First-principles data

crystal	system	theory	remark	common logarithm of the rate constant of the forward reaction in s⁻¹ per site, at 200 °C and unit coverages	common logarithm of the rate constant of the forward reaction in s⁻¹ per site, at 300 °C and unit coverages	common logarithm of the rate constant of the forward reaction in s⁻¹ per site, at 400 °C and unit coverages
reaction Ru(PhEt)(chd)* + O* → Ru(PhEt)* + cyclo[CH(O)CH2CH2CHCHCH]* on Ru(0001) precovered with 7.5 O per nm²	1.59 nm² cell, PhEt: ethylbenzene, chd: 1,3-cyclohexadiene	harmonic transition-state theory on rev-vdW-DF2	this method missed its lab check on clean surfaces' barriers; only an estimate, as no saddle converged; may be too fast, as any rise to the separated fragments isn't counted	-11.3	-6.9	-3.9